Calculated properties

AlBNP (P3m1, No. 156) ((0001)-plane biaxial strain: +1.6%) was studied in PET-MAD-S 1.6 (machine-learned potential), where its elastic strain energy equals 7.347 meV atom⁻¹ and its average in-plane stress (tensile positive) equals 6.225 GPa.

InAl₂PAs₂ (P3m1, No. 156) (under uniaxial strain of -2.25% in the [1-100] direction, other dimensions fixed) was studied in PET-OMat-S (machine-learned potential), where its elastic strain energy equals 4.416 meV atom⁻¹ and its σ_uniaxial (tensile > 0) equals -2.634 GPa.

Within PET-OMat-S (machine-learned potential), Ruddlesden-Popper Ba₂SnO₄ (I4/mmm, No. 139) (+0.8% uniaxial strain parallel to [001]) is found to have an elastic strain energy of 0.468 meV atom⁻¹ and a σ_uniaxial (tensile > 0) of 1.082 GPa.

SiC (P3m1, No. 156) ((0001)-plane biaxial strain: -0.75%) was studied in PBE+D3(BJ), where its elastic strain energy equals 2.138 meV atom⁻¹ and its average in-plane stress (tensile positive) equals -4.350 GPa.

B₂AsSb (R3m, No. 160) (-1.5% uniaxial strain parallel to [0001]) was studied in PET-OMat-S+D3(BJ) (machine-learned potential), where its elastic strain energy equals 3.182 meV atom⁻¹ and its σ_uniaxial (tensile > 0) equals -4.129 GPa.

Within PET-MAD-S 1.6 (machine-learned potential), AlB2-type NbB₂ (P6/mmm, No. 191) (under uniaxial strain of +2% in the [11-20] direction, other dimensions fixed) is found to have an elastic strain energy of 4.677 meV atom⁻¹ and a σ_uniaxial (tensile > 0) of 7.949 GPa.

Within r²SCAN, cristobalite-like BPO₄ (under biaxial strain of +1.5% in the (001) plane, other dimensions fixed) is found to have an elastic strain energy of 0.963 meV atom⁻¹ and an average in-plane stress (tensile positive) of 1.687 GPa.

Within PBEsol, ScAuGe (P6₃mc, No. 186) ((0001)-plane biaxial strain: -1%) is found to have an elastic strain energy of 3.217 meV atom⁻¹ and an average in-plane stress (tensile positive) of -2.870 GPa.